GeSe₂ [R3̄m]; rev-vdW-DF2; min. optical phonon freq. at Γ (imag. as negative): 95.61 cm⁻¹
Ag2Au [I4/mmm]; PET-OMat-S (machine-learned potential); min. optical phonon freq. at Γ (imag. as negative): 74.32 cm⁻¹